C$_{7}$H$_{7}$MnN$_{7}$O(010) surface (#9), top layer N, then H, N (out of CN), H (out of CH$_{2}$), HN (out of CHN), C (out of CHN), CH (out of CH$_{2}$), C (out of CN), 2 H, C and N
functional: r2SCAN+rVV10
outer atoms move out from slab middle (N): -0.82 Å

KNaNdTaO5 (P4/nmm), K vacancy
functional: r2SCAN with HSE06 band edges
remark: further charges may be stable
unpaired electrons (charge 0): 1
unpaired electrons (charge -1): 0.00

wurtzite AlN (#186), hydrogen at an interstitial site complexed with a vacancy on the aluminum sublattice (H$_\text{i}$–V$_\text{Al}$)
functional: r2SCAN meta-GGA
transition level above valence band (+1/0): 0.40 eV
transition level above valence band (0/-1): 1.38 eV
transition level above valence band (-1/-2): 1.86 eV

La$_{2}$WO$_{6}$ (#31), nickel replacing tungsten (Ni$_\text{W}$)
functional: DD-RSH-CAM
transition level above valence band (+2/+1): 0.51 eV
transition level below conduction band (+2/+1): 5.10 eV
transition level above valence band (-1/-4): 3.07 eV
transition level below conduction band (-1/-4): 2.54 eV